Computed values

Al3Sc (L12, Cu3Au structure type), Σ5 (210)[001] symmetric tilt GB, Ag on Al site, one impurity atom per 1.12 nm² by r2SCAN (remark: not checked against measurements) -> segregation energy at the most stable site, relative to a substitutional site in bulk Al3Sc (negative = favorable segregation) -0.59 eV
non-crystalline In-Ga oxide of metal composition In:Ga = 1:1, O vacancy (charge +1; the missing O was bonded to 1 In and 2 Ga; nearest metals In at 1.5 Å, Ga at 1.8 Å, Ga at 3.5 Å, Ga at 3.5 Å and In at 3.5 Å) by LAK on r2SCAN geometries (remark: not checked against measurements; a learned potential made the glass; this form is never the stable one in HSE06) -> In, Ga and H hyperfine-induced ESR width (SD of the full spectrum about its centre) 241.0 mT, standard deviation of the full EPR spectrum due to In, Ga and H hyperfine splittings excluding the largest-contributing nucleus 22.1 mT, spin participation ratio (as a fraction of a cell of about 180 atoms) 0.045
the gas-phase ion-pair formation e⁻ + GeCl2(OH) → GeCl(OH)⁺ + Cl⁻ + e⁻ by r2SCAN-D4//ωB97X-D3(BJ) (remark: not checked against measurements) -> thermodynamic threshold (T = 0 K) 8.29 eV
coherent epitaxial Ir film on Hf(0001), 3-monolayer film by r2SCAN+rVV10 (remark: the slab's magnetism may be an artefact) -> electron work function 4.95 eV, nearest-neighbor distance from the first layer to substrate Hf 2.70 Å, magnitude of the topmost atomic layer's Hirshfeld magnetic moment per atom (spin only) 1.12 Bohr magnetons, d-band center of the topmost atomic layer (EF = 0) -1.90 eV
gas-phase dissociative ionization e⁻ + CuCp(CNMe) → CuCp + CNMe⁺ + 2 e⁻, CNMe: methyl isocyanide by ωB97M-V//ωB97X-D3(BJ) (remark: not checked against measurements) -> thermodynamic threshold (T = 0 K) 13.44 eV
pristine Mo(110), Si atom (in SiH; bonded to H, and to 3 Mo of the surface; one of 2 alike) of the adsorbed product of the step Si2H6 → SiH3* + SiH3*, surface coverage 0.89 nm⁻² by r2SCAN on r2SCAN+rVV10 geometries (remark: the product may have lower forms) -> Bader charge on Si in the ground state 1.20 e, q_Bader(Si) with the core hole (hole charge included) 0.20 e, adsorbate Bader electron gain in the core-hole state (overstates charge transfer) 1.65
Ir(111), with a quarter layer of O in fcc hollows (2×2), surface Ir atom (bonded to 9 Ir, and to N of the adsorbate; 1.1 Å below the adsorbate-free surface's top heavy atom) beside intact adsorbed NMe3, coverage 0.98 per nm² by PBEsol ΔSCF on r2SCAN+rVV10 geometries (remark: its lab check passed, but had no case like this) -> EB(Ir 4f7/2) (EF = 0, calibrated to one experimental line) 60.41 eV, Ir 4f7/2 relative binding energy (substrate line set to zero) -0.40 eV
an isolated pair of neutral Al and V atoms, lowest electronic state found, head-on collision, by centre-of-mass energy by scalar-relativistic LDA (remark: not checked against measurements) -> minimum approach distance at an energy of 1000 eV 0.4291 Å, minimum approach distance at an energy of 3000 eV 0.2782 Å
β-Ga2O3:Tl (C2/m) with [Tl] = 3.2×10²¹ cm⁻³ (8.33% of the Ga sites), ordered array of neutral impurities, 6 nearest-neighbor O, pure host's r2SCAN lattice, local symmetry Cs, spin-orbit coupling neglected by TASK on r2SCAN geometries (remark: not checked against measurements) -> mean energy of the Tl s level in the conduction band (above the valence band edge) 4.83 eV, bottom of the Tl s level in the conduction band (above the valence band edge) 4.01 eV, top of the Tl s level in the conduction band (above the valence band edge) 5.15 eV, filling of the Tl s level in the conduction band 0.0 %, share on Tl of the Tl s level in the conduction band 43 %
gas-phase reaction Al(CH3CH(CH2)CH3)2(N(CH3)2) → Al(CH3CH(CH2)CH3)(N(CH3)2)(CH3) + CH3CHCH2 by r2SCAN+rVV10//PBE0-D3(BJ) (remark: the same calculation in ωB97M-V missed its lab check on main-group barriers) -> ΔH‡(298 K), single step 154.3 kJ/mol
bare Cu(111), reaction HfCp2Cl2 → Hf(C5H5)2Cl* + Cl* (HfCp2Cl2 = dichlorobis(cyclopentadienyl)hafnium) at a full inhibitor layer of acetic acid (bound by AcOH → C2H3O2* + ½ H2; 6.7 per nm²), less one molecule per cell,, 1.48 nm² cell, gas at 10 Pa by transition-state theory on optB88-vdW//r2SCAN+rVV10 (remark: not checked against measurements; a product has no bond to the surface, and might desorb; the inhibitors move aside, over an unknown barrier; the product can fall back, so it assumes a further step that takes 1 s; with estimated vibrations) -> log₁₀ of the net reaction rate per surface site (s⁻¹) at 150 °C, side reactions ignored -21.8, log₁₀ of the net reaction rate per surface site (s⁻¹) at 250 °C, side reactions ignored -20.2, log₁₀ of the net reaction rate per surface site (s⁻¹) at 350 °C, side reactions ignored -19.0
otherwise H-covered Si(001)-(2×1) with SB steps (nonrebonded), reaction Br* + H* → HBr(g) (recombinative desorption) at two neighbouring atoms of a step's edge (Si-Br and Si-H), cell cross-section 4.73 nm² parallel to the surface by RPBE//r2SCAN+rVV10 (remark: not checked against measurements; its electronic state is in doubt) -> energy change of reaction, final state = separated products 2.53 eV